Calculated properties

Formula	Space group	Case	Method	Remark	Surface formation energy [J/m^2]
W2MoMn3B4	Amm2	(122) surface	r2SCAN	-	2.97
cubic GaIn3P4	P-43m	(210) facet	r2SCAN+rVV10	-	1.10
B1 calcium sulfide	-	(100) facet	r2SCAN+rVV10	-	0.63
tetragonal Cu2Sc	I4/mmm	(211) facet	r2SCAN	-	1.74
cubic UCdF6	Fm-3m	(210) facet	r2SCAN+rVV10	-	0.49
trigonal AlFe2	P-3m1	(01-12) facet	r2SCAN	-	2.31
Ti6Ni16Si7	Fm-3m	(331) surface, no spin	r2SCAN	-	2.47
tetragonal NiZrGe2	P4/nmm	(001) facet	r2SCAN	-	1.38
orthorhombic Fe7Ta2	Fmmm	(110) facet	r2SCAN	-	2.69
monoclinic GaCsP	C2/m	(20-1) facet	r2SCAN+rVV10	-	0.26
perovskite MoCaO3	-	(010) facet	PBEsol	-	1.26
hexagonal Pd2Ge	P-62m	(11-21) surface	r2SCAN	-	1.27
orthorhombic Ag2SrGeS4	I222	(001) facet	r2SCAN+rVV10	-	0.53
monoclinic FeSb2Se4	C2/m	(101) facet	r2SCAN+rVV10	-	0.38
triclinic Ag16Cu8PdO32P7	P1	(10-1) facet	r2SCAN	perhaps lowered by a distortion	0.44
AgCd2AlTe4	I-42m	(001) surface	r2SCAN+rVV10	-	0.44
triclinic NiMo11Si24	P1	(101) facet, NSP calculation	r2SCAN	-	1.83
MgCu2-type lanthanum dialuminide	-	(311) facet	r2SCAN	-	1.14
β-sodium gallate	-	(110) facet	r2SCAN	-	1.13
Tb6CoBi2	P-62m	(0001) surface	r2SCAN	-	1.01
orthorhombic Pd6MoTi	Pmm2	(100) facet	r2SCAN	-	1.82
tetragonal AuY5Te4	I4/m	(001) facet	r2SCAN+rVV10	-	0.70
hexagonal Sc2SbTe	P63/mmc	(20-21) facet	r2SCAN+rVV10	-	0.96
La17YSc6O36	P1	(-111) surface	r2SCAN	may be polar	1.14
trigonal GdLi3P2	P-3m1	(01-11) facet	r2SCAN	-	0.73
Sm2ErGa2	P4/mbm	(221) surface	r2SCAN	-	1.28
monoclinic Sm3SiS6Cl	P21	(100) facet	r2SCAN	-	0.47
tetragonal MoLa2O6	I41/acd	(116) facet	r2SCAN+rVV10	-	0.76
hexagonal CuHf2N	P63/mmc	(10-11) facet	r2SCAN	-	1.67
tetragonal ZnZrGe2	P4/nmm	(112) facet	r2SCAN	-	1.16
tetragonal Ta7AuBa8O16N8	P4mm	(110) facet	r2SCAN	may be polar	1.05
AgAu5Si	P4/mmm	(113) surface	r2SCAN	-	0.89